Calculations on orthorhombic Au2NaAg5 intermetallic [Cmmm, No. 65] with GGA-PBEsol (remark: doubtful: the cell and its end members may not have kept one structure) yield a formation energy referenced to the I4/mmm phases of AuAg3 and AuNa3 of 5.673 meV/atom.